Computed values

Crystal & Space group & Method & Remark & Result \\
\hline
Pnma YCrO3(001) on P-4m2 Ga2AsP(100) [zincblende (110)] & - & r²SCAN+rVV10 & - & work of separation per unit area 1.55 J m-2; shortest interatomic distance across the interface 1.97 Å; interfacial dipole shift -1.25 eV \\
I4/mmm PbF4(001) on Pnma YF3(010) & - & r²SCAN+rVV10 & - & work of separation per unit area 0.339 J m-2; shortest interatomic distance across the interface 2.45 Å; interfacial dipole shift -0.110 eV \\
Pnma LaGaO3(001)/Pm-3m LaAlO3(110) stack & - & r²SCAN+rVV10 & - & work of separation per unit area 3.56 J m-2; shortest interatomic distance across the interface 1.89 Å; interfacial dipole shift 0.118 eV \\
P4/mbm Hf3Si2(110)/C2/m MgV2O6(201) stack & - & r²SCAN+rVV10 with HSE06 band edges & this method failed a lab check: a barrier's change between two metals on one substrate & electron Schottky barrier 0.405 eV; hole Schottky barrier 3.58 eV \\
Ge/GaAsSb (18.75% Sb), (110) orientation, at the in-plane lattice constant of GaAs & - & HSE06 with spin–orbit coupling & this method failed a lab check: barrier for electrons & conduction band step from Ge to GaAs0.8125Sb0.1875 0.0621 eV \\
orthorhombic InZnNS & Pca21, #29 & an estimate of the branch point (r²SCAN) & - & branch-point energy relative to the valence band maximum 1.35 eV \\
R-3m Sb2Te3(0001) grown on Cm ScAl3N4(010) [wurtzite (11-20)] & - & r²SCAN+rVV10 with HSE06 band edges & - & valence band step from ScAl3N4 to Sb2Te3 1.25 eV; conduction band step from ScAl3N4 to Sb2Te3 -3.58 eV \\
tetragonal Ni2CoFeMn2 & P4mm, #99 & DFT (r2SCAN) & - & maximum local magnetic moment 3.75 Bohr magnetons; μ_0M 2.28 T; abs((N_↑ − N_↓)/(N_↑ + N_↓)) at E_F 44 %; energy advantage of parallel spin alignment over the best alternative arrangement 32 meV per magnetic atom \\